1. amorphous InGaZnO4 of low density (4.75 g/cm³), Zn atom (neighbours O at 1.83 and 2.09 Å; H at 1.63 Å; nearest metal In at 2.76 Å; 1.63 Å from the defect) at an O vacancy holding one H (charge 0; as H on metal; the missing O was bonded to 2 In and 1 Zn; nearest metals Zn at 1.7 Å, In at 2.3 Å, In at 2.4 Å, Ga at 3.2 Å and Ga at 3.7 Å): r²SCAN (remark: a learned potential made the glass; this form is never the stable one in HSE06) net s spin on the atom (in its PAW sphere) 0.000 electrons, net p spin on the atom (in its PAW sphere) 0.022 electrons, net d spin on the atom (in its PAW sphere) 0.011 electrons